Computed values

| formula | symmetry | method | remark | result |
|---|---|---|---|---|
| Hf4NbIn3 | P4/mmm | DFT (r2SCAN) | - | plasma frequency ωp 3.51 eV; root-mean-square Fermi velocity 4.35 ×10⁵ m/s; ρλ 18.5 ×10⁻¹⁶ Ω m²; lowest plasma frequency ωp 1.18 eV; highest plasma frequency ωp in any direction 4.21 eV; ρ0λ along the best axis 12.9 ×10⁻¹⁶ Ω m² |
| Mn3Cr3Ti2O16 | P1 | r2SCAN+U | - | conduction-band effective mass 6.80 mₑ |
| KInS2 | C2/c | r2SCAN+rVV10 | - | Bader partial charge averaged over K sites 0.84 e; Bader partial charge averaged over In sites 1.32 e; Bader partial charge averaged over S sites -1.08 e |
| NdMgNi4H4 | Pmn21 | DFT (r2SCAN) | 4f moments left out | log-log slope of magnetic moment versus volume 2.30; K 118 GPa |
| Y2ScZnN | P4/mmm | DFT (r2SCAN) | - | unscreened free-carrier plasma energy ħω_p 2.15 eV; unscreened plasma energy (minimum over polarisation directions) 2.01 eV; lowest-energy plasmon 12.12 eV; absorptance averaged over the solar spectrum in the opaque limit 54 %; visible light transmittance of a 10 nm film 26 %; spectral extent of optical hyperbolicity 0.00 eV |
| MnCu5 | C2/m | DFT (r2SCAN) | - | E_f 0.00 eV per atom |
| Ag3IBr2 | Imm2 | hybrid DFT (HSE06) | - | theoretical band gap 2.37 eV |
| Sc6RhO12 | R-3 | DFT (r2SCAN) | - | average spin moment per Rh atom including induced moments 3 μ_B |
| Hf6PtAl2 | P-62m | DFT (r2SCAN) | - | unscreened free-carrier plasma energy ħω_p 3.84 eV; unscreened plasma energy (minimum over polarisation directions) 1.83 eV; lowest-energy plasmon 16.09 eV; absorptance averaged over the solar spectrum in the opaque limit 45 %; visible light transmittance of a 10 nm film 21 %; spectral extent of optical hyperbolicity 0.00 eV |
| TbRu2CP | Cmcm | DFT (r2SCAN) | - | shear elastic modulus 87.6 GPa; E 230 GPa; Poisson's ratio ν 0.31; calculated density 9.20 g/cm^3; K 203 GPa; universal anisotropy 0.25 |
| Sn2TeSe | Pmc21 | r2SCAN+rVV10 | - | Bader partial charge averaged over Sn sites 0.76 e; Bader partial charge averaged over Te sites -0.66 e; Bader partial charge averaged over Se sites -0.86 e |
| Ti3Au4 | I4/mmm | DFT (r2SCAN) | metallic, and in good metals electrons carry most of the heat | Pugh's ductility index (B/G) 2.64; speed of longitudinal sound waves 4.29 km s⁻¹; transverse acoustic velocity 2.15 km s⁻¹; mean sound speed 2.41 km s⁻¹; θD 280 K; κL,min 0.73 W/m-K |
| AgAu2Zn4 | R-3m | DFT (r2SCAN) | metallic, and in good metals electrons carry most of the heat | electron thermal conductivity ke at 300 K (WF law) 76 W/m-K; Pugh's ductility index (B/G) 4.58; speed of longitudinal sound waves 3.57 km s⁻¹; transverse acoustic velocity 1.47 km s⁻¹; mean sound speed 1.66 km s⁻¹; θD 194 K; κL,min 0.56 W/m-K |
| C15H14O7 | P21 | r2SCAN+rVV10 | - | Bader volume averaged over C sites 7.6 Å³; Bader volume averaged over H sites 6.4 Å³; Bader volume averaged over O sites 16.7 Å³ |
| BaLa3Ag4 | P4/mmm | DFT (r2SCAN) | - | unscreened free-carrier plasma energy ħω_p 4.40 eV; lowest-energy plasmon 10.06 eV; −Re(ε)/Im(ε) at a wavelength of 633 nm 0.06; absorptance averaged over the solar spectrum in the opaque limit 43 %; visible light transmittance of a 10 nm film 39 %; spectral extent of optical hyperbolicity 0.00 eV |
| K2SrPuO4 | P2/m | r2SCAN+U | - | abs(m_spin) on Pu (SOC) 3.38 μ_B |
| Tb3Ni6Ga2 | Im-3m | DFT (r2SCAN) | - | interband imaginary permittivity ε″ at 0.5 eV 97; interband imaginary permittivity ε″ at 0.75 eV 64; interband imaginary permittivity ε″ at 1 eV 36; interband imaginary permittivity ε″ at 1.25 eV 26; interband imaginary permittivity ε″ at 1.5 eV 30; interband imaginary permittivity ε″ at 2 eV 25 |
| Li4NiPtO6 | C2 | r2SCAN + SOC | - | spin splitting ΔEVB 120 meV; linear spin-splitting coefficient for holes 0.35 eV Å; magnitude of the conduction-band spin splitting 29 meV; spin-splitting parameter α of the conduction band 0.14 eV Å |
| Ti4InSnN2 | P-6m2 | DFT (r2SCAN) | - | L* (CIELAB colour) 78; redness (a*) -1; colour coordinate b* 6; colour coordinate C* (CIELAB) 6 |
| LiTlUSe3 | Cmcm | r2SCAN+rVV10 | - | conduction-band effective mass 5.00 mₑ |
| Mn6Ni16As7 | Fm-3m | DFT (r2SCAN) | - | abs. cross section per particle volume (small sphere in water, 400–700 nm) 17 μm²/μm³; abs. cross section per particle volume (small sphere in water, 700–1350 nm) 5.1 μm²/μm³ |
| Mg7Bi | P-6m2 | DFT (r2SCAN) | - | reflectivity (450 nm) 83 %; reflectivity (550 nm) 84 %; reflectivity (633 nm) 81 %; reflectivity (650 nm) 81 % |
| Ag3AlF6 | C2/m | DFT (r2SCAN) | - | elastic stiffness constant C44 5.0 GPa; elastic stiffness constant C55 31.2 GPa; elastic stiffness constant C66 18.4 GPa; elastic stiffness constant C15 -22.9 GPa; elastic stiffness constant C25 -10.3 GPa; elastic stiffness constant C35 -15.4 GPa |
| Cs2HgTeBr6 | Fm-3m | r2SCAN+rVV10 | - | abs. cross section per particle volume (small sphere in water, 400–700 nm) 35 μm²/μm³; abs. cross section per particle volume (small sphere in water, 700–1350 nm) 9.1 μm²/μm³ |